Within optB88-vdW//rev-vdW-DF2, N<sub>2</sub> adsorbed on Mo(110) with a precoverage of 3.6 PF<sub>3</sub> nm⁻² (simulation cell of 1.12 nm² in the surface plane) (remark: the same calculation in rev-vdW-DF2 missed its lab check on clean surfaces) is found to have an adsorption energy ΔE<sub>ads</sub> (exothermic negative) of -1.45 eV and a ΔE<sub>ads</sub> relative to the clean surface (positive = weaker adsorption) of 0.05 eV.
H transfer to the surface (SiH<sub>3</sub>N(CH<sub>3</sub>)<sub>2</sub>* → SiH<sub>2</sub>N(CH<sub>3</sub>)<sub>2</sub>* + H*) on the Si-terminated (112) slab of tetragonal MoSi<sub>2</sub> with a preadsorbed Mo layer of 19.4 atoms nm⁻² (simulation cell of 1.24 nm² in the surface plane) was studied in r²SCAN+rVV10//rev-vdW-DF2 (remark: the same calculation in rev-vdW-DF2 missed its lab check on clean surfaces' barriers; the surface itself rearranges; the layer rearranges into a lower form than its reference; an adsorbed state may be short-lived; it may split as it lands; the barrier may be far too high, as the top wasn't joined to the reactant; no saddle, as the path falls straight to the products; further bonds break past the saddle), where its E<sub>max</sub>(proposed path) − E(adsorbed reactant) equals 0.39 eV.
Within HSE06-D3(BJ) on r²SCAN+rVV10 geometries, one NH<sub>3</sub> molecule on an unsupported monolayer of h-BN perforated by an 16-atom pore with the four-ring pyrene geometry and 10 singly H-capped rim atoms (the relaxed defect's two sides differ, and one is called the upper, in its physisorption well on the upper side on the way in) is found to have a calculated E<sub>gap</sub>(Γ) for a sheet supercell of 122 atoms of 5.64 eV.
Within r²SCAN+rVV10//rev-vdW-DF2, the reaction acac* + HI* → Hacac* + I* on Cu(111) (Hacac: acetylacetone (enol), acac: acetylacetonate) (remark: the same calculation in rev-vdW-DF2 missed its lab check; no saddle, as the path falls straight to the products; the top lies below the separated reactants or products) is found to have a barrier along the proposed path, relative to the separately adsorbed reactants of -0.20 eV.